First-principles data

formula; space group; case; functional; remark; result
K2Pb2Se3; C2/m; -; r2SCAN meta-GGA; -; "volumetric mass density 4.619 g/cm3; mean nearest-neighbour (NN) spacing 2.952 Å; lattice parameter a 14.72 Å; cell parameter along the b axis 4.515 Å; cell parameter along the c axis 8.128 Å; conventional unit-cell parameter β 103.9 degrees"
AlInSc2; Cmcm; -; PET-OMAD-S (machine-learned potential); doubtful: it relaxed to a cell whose proportions differ from the given one's by over 8%; V/N 20.2 Å³/atom
NiAl2; Cmmm; -; GGA-PBEsol; -; V/N 13.0 Å³/atom
AgLaSe2; P2/m; -; vdW-DF2; doubtful; conduction-band effective mass 0.40 mₑ
Al3Co2Ir; P4/mmm; -; MACE-MPA-0 (machine-learned potential); without LO-TO splitting; top zone-centre optical mode 368 cm-1
Co2GeNiSi; P-6m2; at 3 GPa; HSE06 hybrid DFT; -; calculated band-gap energy 0.00 eV
C6NbSi4Ti; Pmm2; -; HSE06 hybrid DFT; -; V/N 11.3 Å³/atom
S3SeTe4Zn8; P3m1; -; Stillinger-Weber (force field); -; lowest optical phonon frequency at Γ (imaginary shown as negative) 27.95 cm-1
CuGdO2; P6_3/mmc; at 3 GPa; HSE06 hybrid DFT; without LO-TO splitting; top zone-centre optical mode 743 cm-1
InMg3N; Pm-3m; -; HSE06 hybrid DFT; -; calculated band-gap energy 0.00 eV
AgAsAu2S4; I-42m; -; PET-OMAD-S (machine-learned potential); -; lowest optical phonon frequency at Γ (imaginary shown as negative) -26.68 cm-1
SrCuLaSe3; P21/m; -; GGA-PBEsol; -; formation energy per atom -1.56 eV/atom